transition-state theory on optB88-vdW//r2SCAN+rVV10 predicts that the reaction Hf(NMe2)4 → HfC8H24N4(H)* (in which the surface's O-H bond parts, with what it took from the surface in brackets; Hf(NMe2)4 = tetrakis(dimethylamido)hafnium) at a full inhibitor layer of butyl(dimethylamino)dimethylsilane (bound by SiMe2(nBu)(NMe2) + H* → SiC6H15* + C2H7N; 2.5 per nm²) on amorphous HfO2 with 6.7 OH per nm² (1.19 nm² cell, gas at 10 Pa) (remark: not checked against measurements; a product has no bond to the surface, and might desorb; one patch of a glass that a learned potential made; the product can fall back, so it assumes a further step that takes 1 s; with estimated vibrations) has a log10 of the net rate per site in s⁻¹ at 150 °C, ignoring competing reactions of -17.8, a log10 of the net rate per site in s⁻¹ at 250 °C, ignoring competing reactions of -18.4 and a log10 of the net rate per site in s⁻¹ at 350 °C, ignoring competing reactions of -18.7.